First-principles data

- ordered In₀.₇₅Ga₀.₂₅P (space group No. 38), biaxially strained by +2.25% in the (001) plane: DFT (r2SCAN) (remark: without LO-TO splitting) highest zone-center phonon frequency 337 cm⁻¹
- In₃Au₄Y₂ (space group No. 164): DFT (r2SCAN) density of states within about 0.2 eV of the Fermi level 0.340 states/eV per atom